Simulation summary

Si-site C at the (113) twin boundary in the C54 phase of TiSi2, substituting on the most open Si site, one solute atom per 0.72 nm², with a the shortest axis and c the longest by r2SCAN meta-GGA (remark: not checked against measurements; the solute relaxes over 1 Å off that site) -> segregation energy from a substitutional site in bulk TiSi2 (negative if bound) -1.52 eV